DFT results

Compound & Symmetry & System & Theory & Remark & Result \\
\hline
wurtzite GaN & P63mc & Al on Ga's site next to In on Ga's site & DFT-HSE06 & - & net spin magnetic moment m$_{s}$ at defect charge 0 0 μB \\
SrIn$_{0.25}$Y$_{1.75}$O$_{4}$ & Pnma & disordered solid solution & DFT-r2SCAN & - & ΔE$_{f}$ -3.45 eV atom⁻¹ \\
MgTi$_{2}$O$_{2}$(PO$_{4}$)$_{2}$ & P2$_{1}$/c & Mg-site Li, optimal growth conditions for forming the defect & r2SCAN with HSE06 band edges & further charges may be stable & E$_{form}$ (E$_{F}$ at midgap) 0.59 eV \\
zircon-type yttrium arsenate & I4$_{1}$/amd & As self-interstitial & r2SCAN with HSE06 band edges & - & (2+/+) level relative to the valence band maximum 2.70 eV; (2+/+) level's depth below the conduction band minimum 3.42 eV; (+/0) level relative to the valence band maximum 3.79 eV; (+/0) level's depth below the conduction band minimum 2.32 eV; (0/−) level relative to the valence band maximum 4.73 eV; (0/−) level's depth below the conduction band minimum 1.38 eV \\
Cs1 O12 Se2 Ta3 & P-3m1, trigonal & cesium interstitial, in the growth environment that most promotes this defect & r2SCAN with HSE06 band edges & further charges may be stable & E$_{form}$ (E$_{F}$ at midgap) 2.07 eV \\
AgCuInGaTe$_{4}$ & I$\bar{4}$ & Cu vacancy, optimal growth conditions for forming the defect & r2SCAN+rVV10 with HSE06 band edges & - & E$_{form}$ (E$_{F}$ at midgap) -0.24 eV \\
chalcopyrite copper aluminum telluride & - & Al-site Si & DFT-HSE06 & - & (+/0) level relative to the valence band maximum 1.24 eV; (+/0) level's depth below the conduction band minimum 1.02 eV; (0/−) level relative to the valence band maximum 1.30 eV; (0/−) level's depth below the conduction band minimum 0.97 eV \\
barium orthothiophosphate(10$\bar{1}$0) surface & P$\bar{3}$m1 & top layer a half layer of Ba, then 2 S & r2SCAN+rVV10 & - & E$_{surf}$ 0.43 J/m² \\
zinc telluride & P6$_{3}$mc & H in an interstitial position & r2SCAN+rVV10 with HSE06 band edges & - & (+/−) level relative to the valence band maximum 0.96 eV; (+/−) level's depth below the conduction band minimum 1.36 eV \\
alpha-germanium(IV) nitride & - & N-site O, Wyckoff position 6c at (0.0, 0.68, 0.04), chemical potentials set by the host's decomposition phases & r2SCAN with HSE06 band edges & - & formation energy at the VBM for charge state +1 -1.29 eV; formation energy at the VBM for charge state -1 5.03 eV; formation energy at the VBM for charge state -2 9.29 eV \\
orthorhombic Bi2Se3 & Pnma & O on Se's site, site 4c at 0.22 0.25 0.3, in the growth that favours it most & r2SCAN+rVV10 with HSE06 band edges & - & formation energy at the VBM for charge state +2 -0.39 eV; formation energy at the VBM for charge state +1 0.73 eV; formation energy at the VBM for charge state 0 0.68 eV \\
Al$_{2}$Si$_{2}$O$_{5}$(OH)$_{4}$ & Cc & - & r2SCAN+rVV10 & - & shortest H–O distance 0.96 Å; shortest Si–O distance 1.60 Å; shortest Al–O distance 1.85 Å \\
rhombohedral lanthanum aluminum oxide & R$\bar{3}$c & H in an interstitial position next to Al-site Mg & DFT-HSE06 & - & binding energy E$_{b}$ (energy released on pairing) for neutral pair from neutral constituents 5.45 eV \\
NbSe$_{2}$Cl$_{2}$ & P$\bar{1}$ & Cl-site F, 2i position, fractional coordinates 0.16, 0.99, 0.78 & DD-RSH-CAM & further charges may be stable & (+/0) level relative to the valence band maximum 0.40 eV; (+/0) level's depth below the conduction band minimum 1.98 eV \\
4H-silicon carbide & P6$_{3}$mc & F in an interstitial position next to C-site Cl & DFT-HSE06 & at or just beyond a band edge in HSE06 & (−/2−) level relative to the valence band maximum 3.19 eV; (−/2−) level's depth below the conduction band minimum -0.05 eV \\
β-silicon nitride & - & Si-site Ce & r2SCAN with HSE06 band edges & further charges may be stable & ZPL energy for hole capture by the -1 charge state 3.34 eV; d$_{FC}$ (hole capture, initial charge state -1) 0.60 eV; mean energy of the phonons coupled to hole capture by a centre of charge -1 101 meV; lower bound on the Huang–Rhys factor S for hole capture in charge state -1 6.0; classical activation barrier to radiationless hole capture at a centre of charge -1 3.11 eV; peak emission energy E$_{em}$ for hole capture at charge -1 (if radiative) 2.74 eV \\